1. ZnCd$_3$Ge$_2$Pb$_2$As$_8$ (space group No. 5): hybrid DFT (HSE06) (remark: doubtful: it includes the strain energy of another functional's geometry) E$_{mix}$ (ref. Zn$_2$GePbAs$_4$ and Cd$_2$GePbAs$_4$, both I$\bar{4}$2m) 3.564 meV per atom
2. ZnCdGePbAs$_4$ (space group No. 5): hybrid DFT (HSE06) (remark: doubtful: it includes the strain energy of another functional's geometry) E$_{mix}$ (ref. Zn$_2$GePbAs$_4$ and Cd$_2$GePbAs$_4$, both I$\bar{4}$2m) 1.847 meV per atom